| Compound | Space group | Case | Functional | Remark | Result |
|---|---|---|---|---|---|
| Sn substituting for Ti at the (011) twin boundary in C54 TiSi2 | - | one solute atom per 1.13 nm², with a the shortest axis and c the longest | DFT-r2SCAN | not checked against measurements | energy change on moving the solute from a substitutional site in bulk TiSi2 to the most stable segregation site -0.95 eV |
| C substituting for one Ru atom at a depth of 3.0 Å in Ru(10-10) | - | carbon relaxes away from the ideal site | r2SCAN+rVV10 on rescaled rev-vdW-DF2 geometries | the same calculation in rev-vdW-DF2 missed its lab check on pure metals | ΔE_sub for C replacing Ru, with μ(C) = E(CH4, gas) − 2 E(H2, gas) and μ(Ru) = E(solid Ru) per atom 4.66 eV; impurity segregation energy, E(this site) − E(same site type 4.6 Å deep) -0.16 eV |
| amorphous Ga2O3 | - | Ga atom (bonded to 4 O; 2.77 Å from the defect) at interstitial H (charge +1; as a hydroxyl; nearest metals Ga at 2.5 Å, Ga at 2.7 Å, Ga at 2.8 Å, Ga at 2.8 Å and Ga at 2.8 Å) | LAK on r2SCAN geometries | such values missed their lab check; a learned potential made the glass | ⁷¹Ga QCC (C_Q) 25.5 MHz |
| polar orthorhombic (Pca21) ZrO2 | - | (111) film, +1% biaxial strain, homogeneous switching with exchange of the polar and spacer layers | HSE06 on r2SCAN+rVV10 geometries | - | theoretical band gap (at the transition state) 5.78 eV |
| P4mm BaTiO3(001) ferroelectric capacitor with VO2-terminated SrVO3(001) top and bottom electrodes in short circuit | - | thickness 17 cation planes, terminated by BaO, SrVO3 in the cubic perovskite structure strained to match the ferroelectric, abrupt junctions, single-domain state | PBEsol on r2SCAN+rVV10 geometries | not checked against measurements; carriers spilled into the film in r2SCAN+rVV10, so barriers and fields reflect a pinned band edge, not the interface | through-thickness electric field in the film (positive along P, negative against it) -1.7 MV/cm |
| the gas-phase ion-pair formation e⁻ + CFBr2I → CFBrI⁺ + Br⁻ + e⁻ | - | - | B2GP-PLYP-D3(BJ)//ωB97X-D3(BJ) | not checked against measurements | thermochemical threshold at 0 K 6.98 eV |
| diamond cubic Si | Fd-3m | interstitial Al, charge +1, no free-carrier scattering, 1e20 defects/cm³ | r2SCAN + T-matrix and Boltzmann transport | this method missed its lab check on dopants that give free carriers | average inverse phonon lifetime due to defects at 1 THz 0.044 ns⁻¹; average inverse phonon lifetime due to defects at 1.5 THz 0.27 ns⁻¹; average inverse phonon lifetime due to defects at 2 THz 1.2 ns⁻¹; average inverse phonon lifetime due to defects at 3 THz 24 ns⁻¹; average inverse phonon lifetime due to defects at 4 THz 77 ns⁻¹; average inverse phonon lifetime due to defects at 6 THz 53 ns⁻¹ |
| reaction SiH3CH3* → CH3* + SiH3* on Si-terminated IrSi(011) (axes b < a < c) | - | - | harmonic transition-state theory on optB88-vdW//rev-vdW-DF2 | the same calculation in rev-vdW-DF2 missed its lab check on barriers; it probably has a faster way to split; further bonds break past the saddle | log10 of the rate constant of the forward reaction in s⁻¹ at 200 °C -4.6; log10 of the rate constant of the forward reaction in s⁻¹ at 300 °C -1.7; log10 of the rate constant of the forward reaction in s⁻¹ at 400 °C 0.4; log₁₀(k_−1/s⁻¹), reverse step, per site with θ = 1 for each reacting adsorbate, T = 300 °C -12.4; log10 of the fraction of gas-phase collisions with the surface that lead to reaction at 300 °C -13.6 |
| wurtzite AlN with 12.5% Be and 12.5% Ge on the cation sublattice | - | cell and ions relaxed to zero stress, single Al36Be6Ge6N48 SQS cell | DFT-HSE06 | - | κ_⊥ (static, perpendicular to c, fixed strain) 8.48; c-axis static dielectric constant, strain-clamped 9.89 |
| amorphous ternary oxide containing indium and gallium in a mole ratio of 1 to 5 | - | O atom (bonded to 3 Ga at 1.84 to 2.00 Å), melt-quench model no. 1, without defects | LAK on r2SCAN geometries | such values missed their lab check; a learned potential made the glass | electric quadrupole coupling constant C_Q of the O-17 nucleus 4.08 MHz |
| AlCl3 on Al/Co-terminated CoAl(110) | - | - | RPBE//rev-vdW-DF2 | the same calculation in rev-vdW-DF2 missed its lab check; some starts fell apart, so it may be short-lived | E_ad (negative = bound) -0.97 eV; formation energy with Al(s), HCl(g) and H2(g) as reference states -3.86 eV |
| clean Mo(110) surface | - | O atom (in CO; bonded to C, and to 2 Mo of the surface; one of 2 alike) of the adsorbed product of the step Co(C5H5)(CO)* → Co(C5H5)* + CO* (earlier: CoCp(CO)2 dissociates at its bond to CO), adsorption density 0.89 nm⁻² | r2SCAN ΔSCF on r2SCAN+rVV10 geometries | not checked against measurements; the product may have lower forms | core-level O 1s binding-energy shift (relative to O bonded to C in gaseous CoCp(CO)2, after adding the adsorbate-free surface's work function) -2.79 eV; initial-state part of the O 1s shift (relative to O bonded to C in gaseous CoCp(CO)2, after adding the adsorbate-free surface's work function) 0.51 eV; final-state (screening) part of the O 1s shift (relative to O bonded to C in gaseous CoCp(CO)2, after adding the adsorbate-free surface's work function) -3.30 eV |